Crystal, Symmetry, Method, Result
Zn5SSe3Te, "R3m, no. 160", PET-MAD-S 1.6 (machine-learned potential), formation energy -0.8 eV/atom
Ca2Au2Ag2Si3Ge, "C2, no. 5", PET-MAD-S 1.6 (machine-learned potential), average volume per atom 19 Å^3/atom